First-principles data

| Compound | System | Method | Remark | Principal ¹³⁹La hyperfine value (smallest in size) [MHz] | Principal ¹³⁹La hyperfine value (middle in size) [MHz] | Principal ¹³⁹La hyperfine value (largest in size) [MHz] |
|---|---|---|---|---|---|---|
| hexagonal lanthanum(III) oxide | Al-for-La substitution, charge +1, spin 1/2, about Cs symmetry, nucleus: La with 7 O at 2.35 to 2.77 Å, 4.98 Å from the atom with the most spin, mean of 2 alike | HSE | the isotropic part lacks core polarization | 1.15 | 1.28 | 2.99 |